DFT results

1. Mg1 O6 Zn5 (P31m): HSE06@PBE theoretical energy band gap 2.86 eV
2. Au1 Cl4 Ga1 (C2/m): HSE theoretical energy band gap 2.38 eV
3. Co2Cu3 (R-3m), -0.5% biaxial strain in the (0001) plane: GGA-PBE theoretical energy band gap 0.00 eV
4. Al2 N3 Y1 (Immm): GGA-PBE theoretical energy band gap 1.38 eV
5. Ag2Cu3AuSn2 (Pm), on the lattice of Ag2Cu3NiSn2: GGA-PBEsol theoretical energy band gap 0.00 eV
6. Al1 Mo3 Nb3 Pt1 (R3): PW91 theoretical energy band gap 0.00 eV
7. Na2MgSe2 (Ibam): GGA-PBEsol theoretical energy band gap 2.09 eV
8. Al1 As2 In1 (Pmn21): GGA-PBE theoretical energy band gap 0.44 eV
9. Al6 Ga1 O12 Y1 (P1), constrained to the YInAl6O12 lattice: HSE03 theoretical energy band gap 4.90 eV
10. GaN (gallium(III) nitride): r²SCAN theoretical energy band gap 2.32 eV; vs measured: band gap 3.36 eV (bulk)
11. zinc-blende cuprous bromide: HSEsol theoretical energy band gap 2.01 eV; vs measured: band gap 2.98 eV (zincblende)
12. LiF (lithium fluoride), +1.6% uniaxial deformation along [001], cell otherwise fixed: LDA theoretical energy band gap 9.51 eV; vs measured: unstrained LiF (Fm-3m): band gap 13.7 eV (single crystal, direct)